Relaxed structures from a DFT study of these cases:
- the etch step (*Si)2SiBr2 + F2(g) → (*Si)SiBr2F + *SiF (F2 breaking the Si-Si back bond; once the site has reacted with 1 Br2) on Si(100)-(2×1), with one Br on each dimer atom
- the etch step F2(g) → F (on a further Br) + F (on the site's neighbour Br), with the surface's Si-Br parted (the first reaction of F2 near the Si-Si back bond of (*Si)2SiBr2; once the site has reacted with 1 Br2) on Si(100)-(2×1), with one Br on each dimer atom

They can include metastable forms, forms that only their symmetry keeps from distorting, and reference structures, such as a clean host or a free molecule. Many lattices were held, and may come from another functional. Learned potentials proposed many of the starting structures, and made any amorphous part.

A slab (10 Br, 2 F, 16 H and 56 Si atoms), relaxed in r2SCAN+rVV10 with the first 32 atoms held:
84
Lattice="10.8715 0 0 0 10.8715 0 0 0 27.5" pbc="T T F"
H 0.806 0.806 6.004
H 6.24 0.804 6
H 1.912 1.912 6.004
H 7.349 1.914 6
H 3.524 3.524 6.004
H 8.958 3.522 6
H 4.63 4.63 6.004
H 10.067 4.632 6
H 0.804 6.24 6
H 6.242 6.242 6.004
H 1.914 7.349 6
H 7.348 7.348 6.004
H 3.522 8.958 6
H 8.959 8.959 6.004
H 4.632 10.067 6
H 10.066 10.066 6.004
Si 0 0 6.927
Si 5.436 0 6.927
Si 2.718 2.718 6.927
Si 8.154 2.718 6.927
Si 0 5.436 6.927
Si 5.436 5.436 6.927
Si 2.718 8.154 6.927
Si 8.154 8.154 6.927
Si 4.077 1.359 8.286
Si 9.513 1.359 8.286
Si 1.359 4.077 8.286
Si 6.795 4.077 8.286
Si 4.077 6.795 8.286
Si 9.513 6.795 8.286
Si 1.359 9.513 8.286
Si 6.795 9.513 8.286
Si 8.141 0.012 9.65
Si 5.465 2.696 9.642
Si 10.847 2.744 9.631
Si 2.688 5.466 9.634
Si 0.019 8.133 9.647
Si 5.43 8.169 9.643
Si 2.741 10.843 9.629
Si 8.158 5.42 9.652
Si 1.34 1.337 10.889
Si 4.078 4.093 10.896
Si 9.514 9.501 10.948
Si 6.794 6.805 10.966
Si 6.807 1.358 11.077
Si 9.505 4.074 11.063
Si 1.353 6.792 11.079
Si 4.096 9.518 11.052
Si 2.723 2.695 12.155
Si 10.862 0.014 12.258
Si 5.379 5.462 12.266
Si 8.186 8.136 12.309
Si 2.726 8.182 12.437
Si 8.166 2.713 12.478
Si 10.853 5.423 12.467
Si 5.46 10.855 12.466
Si 3.987 1.418 13.637
Si 1.391 3.913 13.609
Si 6.752 4.206 13.671
Si 1.332 9.602 13.697
Si 9.552 1.266 13.779
Si 4.082 6.775 13.756
Si 9.504 6.85 13.818
Si 6.876 9.445 13.77
Si 2.261 0.515 14.931
Si 0.506 2.164 14.942
Si 5.304 2.876 14.907
Si 2.81 5.172 14.915
Si 5.936 7.636 14.944
Si 7.662 5.939 14.981
Si 10.469 8.693 14.964
Si 8.697 10.295 15.013
Br 6.577 1.681 16.198
Br 1.191 5.779 16.302
Br 4.141 4.056 16.557
Br 3.044 0.249 16.983
Br 10.837 2.539 17.056
Br 8.069 5.349 17.072
Br 5.528 8.281 17.066
Br 0.343 8.721 17.064
Br 8.397 10.37 17.234
F 5.127 3.182 18.185
Br 3.505 7.067 18.575
F 2.135 6.376 19.532

A slab (10 Br, 2 F, 16 H and 56 Si atoms), relaxed in r2SCAN+rVV10 with the first 32 atoms held:
84
Lattice="10.8715 0 0 0 10.8715 0 0 0 27.5" pbc="T T F"
H 0.806 0.806 6.004
H 6.24 0.804 6
H 1.912 1.912 6.004
H 7.349 1.914 6
H 3.524 3.524 6.004
H 8.958 3.522 6
H 4.63 4.63 6.004
H 10.067 4.632 6
H 0.804 6.24 6
H 6.242 6.242 6.004
H 1.914 7.349 6
H 7.348 7.348 6.004
H 3.522 8.958 6
H 8.959 8.959 6.004
H 4.632 10.067 6
H 10.066 10.066 6.004
Si 0 0 6.927
Si 5.436 0 6.927
Si 2.718 2.718 6.927
Si 8.154 2.718 6.927
Si 0 5.436 6.927
Si 5.436 5.436 6.927
Si 2.718 8.154 6.927
Si 8.154 8.154 6.927
Si 4.077 1.359 8.286
Si 9.513 1.359 8.286
Si 1.359 4.077 8.286
Si 6.795 4.077 8.286
Si 4.077 6.795 8.286
Si 9.513 6.795 8.286
Si 1.359 9.513 8.286
Si 6.795 9.513 8.286
Si 8.14 0.012 9.649
Si 5.465 2.696 9.642
Si 10.847 2.744 9.629
Si 2.689 5.467 9.634
Si 0.019 8.133 9.646
Si 5.429 8.17 9.644
Si 2.741 10.843 9.628
Si 8.157 5.421 9.653
Si 1.338 1.336 10.888
Si 4.078 4.093 10.897
Si 9.513 9.5 10.946
Si 6.792 6.805 10.967
Si 6.806 1.358 11.076
Si 9.507 4.076 11.061
Si 1.354 6.793 11.079
Si 4.096 9.521 11.054
Si 2.72 2.696 12.153
Si 10.86 0.013 12.255
Si 5.378 5.461 12.271
Si 8.184 8.138 12.308
Si 2.727 8.184 12.436
Si 8.17 2.712 12.472
Si 10.854 5.425 12.466
Si 5.459 10.859 12.469
Si 3.985 1.426 13.638
Si 1.388 3.912 13.61
Si 6.763 4.205 13.667
Si 1.331 9.603 13.695
Si 9.551 1.264 13.776
Si 4.078 6.775 13.76
Si 9.504 6.853 13.815
Si 6.874 9.445 13.771
Si 2.259 0.518 14.927
Si 0.502 2.163 14.941
Si 5.309 2.884 14.905
Si 2.805 5.17 14.92
Si 5.937 7.634 14.945
Si 7.667 5.938 14.98
Si 10.468 8.694 14.963
Si 8.696 10.296 15.012
Br 6.548 1.656 16.197
Br 1.18 5.763 16.303
Br 4.192 4.116 16.556
Br 3.032 0.232 16.982
Br 10.829 2.534 17.054
Br 8.071 5.346 17.068
Br 5.553 8.276 17.073
Br 0.333 8.705 17.063
Br 8.405 10.384 17.233
F 5.289 3.36 18.174
Br 3.455 7.162 18.541
F 2.031 6.544 19.469

A slab (10 Br, 2 F, 16 H and 56 Si atoms), relaxed in r2SCAN+rVV10 with the first 32 atoms held:
84
Lattice="10.8715 0 0 0 10.8715 0 0 0 27.5" pbc="T T F"
H 0.806 0.806 6.004
H 6.24 0.804 6
H 1.912 1.912 6.004
H 7.349 1.914 6
H 3.524 3.524 6.004
H 8.958 3.522 6
H 4.63 4.63 6.004
H 10.067 4.632 6
H 0.804 6.24 6
H 6.242 6.242 6.004
H 1.914 7.349 6
H 7.348 7.348 6.004
H 3.522 8.958 6
H 8.959 8.959 6.004
H 4.632 10.067 6
H 10.066 10.066 6.004
Si 0 0 6.927
Si 5.436 0 6.927
Si 2.718 2.718 6.927
Si 8.154 2.718 6.927
Si 0 5.436 6.927
Si 5.436 5.436 6.927
Si 2.718 8.154 6.927
Si 8.154 8.154 6.927
Si 4.077 1.359 8.286
Si 9.513 1.359 8.286
Si 1.359 4.077 8.286
Si 6.795 4.077 8.286
Si 4.077 6.795 8.286
Si 9.513 6.795 8.286
Si 1.359 9.513 8.286
Si 6.795 9.513 8.286
Si 8.146 0.01 9.636
Si 5.465 2.702 9.644
Si 10.845 2.747 9.631
Si 2.688 5.463 9.63
Si 0.029 8.126 9.645
Si 5.431 8.155 9.631
Si 2.736 10.854 9.642
Si 8.147 5.425 9.666
Si 1.353 1.379 10.912
Si 4.078 4.103 10.903
Si 9.517 9.5 10.925
Si 6.765 6.802 10.991
Si 4.092 9.483 11.029
Si 6.821 1.357 11.058
Si 9.51 4.079 11.066
Si 1.352 6.77 11.081
Si 10.857 0.028 12.225
Si 2.729 2.752 12.209
Si 5.317 5.48 12.319
Si 8.192 8.136 12.285
Si 2.733 8.147 12.437
Si 5.493 10.804 12.395
Si 8.172 2.714 12.475
Si 10.87 5.397 12.486
Si 4.003 1.321 13.535
Si 1.305 9.572 13.627
Si 1.447 3.981 13.745
Si 6.725 4.194 13.663
Si 6.902 9.448 13.743
Si 9.586 1.283 13.772
Si 9.482 6.828 13.792
Si 4.035 6.784 13.882
Si 5.307 2.742 14.805
Si 2.288 0.434 14.85
Si 0.579 2.12 14.943
Si 10.444 8.68 14.907
Si 7.613 5.943 14.957
Si 5.953 7.698 14.98
Si 8.725 10.326 14.989
Si 2.506 5.479 15.273
Br 0.353 5.494 16.121
Br 6.523 1.691 16.29
Br 3.839 3.656 16.356
Br 3.115 10.839 16.85
Br 0.369 8.613 16.974
Br 0.193 2.308 17.129
Br 7.92 5.284 17.063
Br 5.903 8.452 17.061
Br 8.613 10.563 17.217
Br 3.228 6.569 17.28
F 2.754 8.274 18.898
F 2.611 9.398 19.919

A slab (10 Br, 2 F, 16 H and 56 Si atoms), relaxed in r2SCAN+rVV10 with the first 32 atoms held:
84
Lattice="10.8715 0 0 0 10.8715 0 0 0 27.5" pbc="T T F"
H 0.806 0.806 6.004
H 6.24 0.804 6
H 1.912 1.912 6.004
H 7.349 1.914 6
H 3.524 3.524 6.004
H 8.958 3.522 6
H 4.63 4.63 6.004
H 10.067 4.632 6
H 0.804 6.24 6
H 6.242 6.242 6.004
H 1.914 7.349 6
H 7.348 7.348 6.004
H 3.522 8.958 6
H 8.959 8.959 6.004
H 4.632 10.067 6
H 10.066 10.066 6.004
Si 0 0 6.927
Si 5.436 0 6.927
Si 2.718 2.718 6.927
Si 8.154 2.718 6.927
Si 0 5.436 6.927
Si 5.436 5.436 6.927
Si 2.718 8.154 6.927
Si 8.154 8.154 6.927
Si 4.077 1.359 8.286
Si 9.513 1.359 8.286
Si 1.359 4.077 8.286
Si 6.795 4.077 8.286
Si 4.077 6.795 8.286
Si 9.513 6.795 8.286
Si 1.359 9.513 8.286
Si 6.795 9.513 8.286
Si 8.141 0.012 9.649
Si 5.465 2.696 9.642
Si 10.847 2.744 9.629
Si 2.688 5.467 9.634
Si 0.019 8.133 9.646
Si 5.43 8.169 9.643
Si 2.741 10.843 9.629
Si 8.158 5.42 9.653
Si 1.338 1.336 10.887
Si 4.078 4.093 10.897
Si 9.513 9.5 10.946
Si 6.793 6.804 10.967
Si 6.806 1.358 11.076
Si 9.507 4.075 11.062
Si 1.353 6.793 11.079
Si 4.096 9.519 11.053
Si 2.719 2.697 12.152
Si 10.861 0.013 12.255
Si 5.379 5.46 12.269
Si 8.185 8.136 12.309
Si 2.727 8.182 12.437
Si 8.169 2.712 12.473
Si 10.854 5.425 12.468
Si 5.459 10.857 12.467
Si 3.984 1.424 13.634
Si 1.389 3.912 13.611
Si 6.762 4.205 13.668
Si 1.332 9.603 13.695
Si 9.551 1.264 13.775
Si 4.08 6.773 13.759
Si 9.503 6.852 13.818
Si 6.875 9.445 13.77
Si 2.258 0.518 14.928
Si 0.501 2.164 14.94
Si 5.307 2.879 14.901
Si 2.81 5.167 14.92
Si 5.934 7.636 14.945
Si 7.664 5.94 14.983
Si 10.469 8.694 14.963
Si 8.697 10.296 15.012
Br 6.555 1.652 16.187
Br 1.195 5.772 16.312
Br 4.185 4.096 16.555
Br 3.029 0.243 16.984
Br 10.829 2.54 17.052
Br 8.062 5.349 17.073
Br 5.531 8.297 17.062
Br 0.34 8.712 17.063
Br 8.408 10.383 17.234
F 5.261 3.304 18.168
Br 3.518 7.077 18.578
F 2.152 6.385 19.538

A slab (10 Br, 2 F, 16 H and 56 Si atoms), relaxed in r2SCAN+rVV10 with the first 32 atoms held:
84
Lattice="10.8715 0 0 0 10.8715 0 0 0 25" pbc="T T F"
H 0.806 0.806 6.004
H 6.24 0.804 6
H 1.912 1.912 6.004
H 7.349 1.914 6
H 3.524 3.524 6.004
H 8.958 3.522 6
H 4.63 4.63 6.004
H 10.067 4.632 6
H 0.804 6.24 6
H 6.242 6.242 6.004
H 1.914 7.349 6
H 7.348 7.348 6.004
H 3.522 8.958 6
H 8.959 8.959 6.004
H 4.632 10.067 6
H 10.066 10.066 6.004
Si 0 0 6.927
Si 5.436 0 6.927
Si 2.718 2.718 6.927
Si 8.154 2.718 6.927
Si 0 5.436 6.927
Si 5.436 5.436 6.927
Si 2.718 8.154 6.927
Si 8.154 8.154 6.927
Si 4.077 1.359 8.286
Si 9.513 1.359 8.286
Si 1.359 4.077 8.286
Si 6.795 4.077 8.286
Si 4.077 6.795 8.286
Si 9.513 6.795 8.286
Si 1.359 9.513 8.286
Si 6.795 9.513 8.286
Si 8.14 0.02 9.644
Si 5.457 2.718 9.648
Si 10.839 2.74 9.619
Si 2.698 5.465 9.641
Si 0.041 8.131 9.647
Si 5.424 8.162 9.65
Si 2.759 10.811 9.616
Si 8.133 5.437 9.661
Si 1.307 1.269 10.826
Si 4.06 4.088 10.934
Si 9.519 9.499 10.919
Si 9.501 4.089 11.039
Si 6.744 6.794 11.012
Si 6.809 1.38 11.065
Si 1.399 6.816 11.097
Si 4.105 9.501 11.079
Si 2.662 2.615 12.071
Si 8.179 8.167 12.267
Si 10.867 10.857 12.254
Si 5.33 5.456 12.375
Si 10.85 5.452 12.417
Si 5.471 0.008 12.45
Si 8.172 2.743 12.465
Si 2.762 8.183 12.533
Si 1.398 3.934 13.509
Si 3.958 1.415 13.592
Si 9.637 1.353 13.727
Si 6.757 4.191 13.711
Si 9.499 6.884 13.743
Si 7.002 9.583 13.726
Si 1.319 9.607 13.753
F 2.8 4.7 13.898
Si 4.226 6.905 13.944
Si 2.251 0.544 14.943
Si 0.577 2.25 14.925
Si 5.235 2.867 14.886
Si 7.702 5.968 14.943
Si 6.148 7.814 14.937
Si 10.414 8.686 14.98
Si 8.8 10.438 15.002
Br 1.019 5.654 15.869
F 2.665 8.336 15.907
Si 2.975 6.761 16.017
Br 6.394 1.482 16.134
Br 4.125 3.936 16.498
Br 0.021 2.685 17.031
Br 8.138 5.354 17.035
Br 5.884 8.497 17.034
Br 2.869 0.258 17.055
Br 10.805 8.373 17.16
Br 8.683 10.775 17.222
Br 3.298 6.584 18.22

A slab (10 Br, 2 F, 16 H and 56 Si atoms), relaxed in r2SCAN+rVV10 with the first 32 atoms held:
84
Lattice="10.8715 0 0 0 10.8715 0 0 0 25" pbc="T T F"
H 0.806 0.806 6.004
H 6.24 0.804 6
H 1.912 1.912 6.004
H 7.349 1.914 6
H 3.524 3.524 6.004
H 8.958 3.522 6
H 4.63 4.63 6.004
H 10.067 4.632 6
H 0.804 6.24 6
H 6.242 6.242 6.004
H 1.914 7.349 6
H 7.348 7.348 6.004
H 3.522 8.958 6
H 8.959 8.959 6.004
H 4.632 10.067 6
H 10.066 10.066 6.004
Si 0 0 6.927
Si 5.436 0 6.927
Si 2.718 2.718 6.927
Si 8.154 2.718 6.927
Si 0 5.436 6.927
Si 5.436 5.436 6.927
Si 2.718 8.154 6.927
Si 8.154 8.154 6.927
Si 4.077 1.359 8.286
Si 9.513 1.359 8.286
Si 1.359 4.077 8.286
Si 6.795 4.077 8.286
Si 4.077 6.795 8.286
Si 9.513 6.795 8.286
Si 1.359 9.513 8.286
Si 6.795 9.513 8.286
Si 8.141 0.018 9.643
Si 5.445 2.697 9.632
Si 8.204 5.396 9.625
Si 2.67 5.459 9.645
Si 0.018 8.118 9.644
Si 5.423 8.171 9.612
Si 2.715 0.018 9.664
Si 0.001 2.737 9.666
Si 4.044 4.065 10.907
Si 6.857 6.821 10.856
Si 9.538 9.517 10.924
Si 1.391 1.432 11.034
Si 6.804 1.383 11.05
Si 4.055 9.484 11.01
Si 9.516 4.059 11.091
Si 1.293 6.739 11.102
Si 5.47 5.443 12.076
Si 8.194 8.133 12.243
Si 10.863 0.022 12.269
Si 5.429 10.851 12.349
Si 2.776 2.814 12.433
Si 2.663 8.149 12.397
Si 8.148 2.727 12.494
Si 10.811 5.381 12.58
Si 4.243 6.806 13.467
Si 6.695 4.239 13.642
Si 6.872 9.502 13.6
Si 4.093 1.326 13.714
Si 1.298 9.563 13.695
Si 9.513 1.238 13.782
Si 9.392 6.847 13.841
Si 1.314 3.947 13.973
F 3.686 5.657 14.502
Si 5.858 7.795 14.759
Si 2.288 0.424 14.937
Si 10.381 8.694 14.936
Si 8.609 10.267 14.943
Si 0.469 1.999 15.013
Si 5.463 2.768 14.957
Si 7.45 6.054 14.956
F 1.638 6.892 15.095
Si 1.526 5.451 15.8
Br 7.24 2.166 16.166
Br 10.286 5.191 16.44
Br 4.119 3.425 16.569
Br 4.838 8.199 16.675
Br 2.912 0.067 17.036
Br 0.125 8.595 17.078
Br 7.923 10.027 17.07
Br 10.791 1.949 17.181
Br 7.256 5.654 17.154
Br 2.422 5.773 17.801
